Simulation summary

PBEsol+D3(BJ) gives indium monotelluride [P6_3/mmc] (biaxially strained by -3.6% in the (0001) plane) (remark: without LO-TO splitting) a highest phonon wavenumber at q = 0 (without LO–TO splitting) of 228 cm-1.

DFT-PBE gives a sheet of tungsten rhenium sulfide (WReS4) an electronic density of states near the Fermi level (within about 0.2 eV) of 0.537 states/eV per atom.

r²SCAN+D3(BJ) gives C4Ge3Si [P-43m] (+1% [001] uniaxial strain) a directional harmonic mean hole mass ⟨1/m_h*⟩⁻¹ of 0.450 mₑ, an energy difference ΔE with respect to the unstrained lattice of 1.065 meV atom⁻¹ and a uniaxial stress (+ tensile, − compressive) of 3.070 GPa.

SevenNet-0+D3(BJ) (machine-learned potential) gives WS2 [P63/mmc] (+1.5% biaxial strain in the (0001) plane) an energy difference ΔE with respect to the unstrained lattice of 6.728 meV atom⁻¹ and a mean biaxial stress (tension positive) of 4.026 GPa.

DFT-PBEsol gives hafnium silicate [F-43m] a computed band gap E_g of 4.84 eV. In the lab, HfSiO4 (amorphous) shows a band gap of 6.0 eV.

DFT-PBE predicts that GeSiW [Cm] (biaxially strained by -1% in the (001) plane) has a largest W–ligand distance in the first coordination shell of 2.787 angstrom and a lattice strain Δd/d_0 of the (001) planes of 0.428 %.

WC predicts that PtPd2Ni3Si3 [Amm2] (+1.6% biaxial strain in the (010) plane) has an electronic density of states near the Fermi level (within about 0.2 eV) of 0.257 states/eV per atom.

DFT-HSE06 gives magnesium scandium yttrium oxide (MgScYO4) [Aem2] (at 12 GPa) a computed direct band gap of 5.368 eV.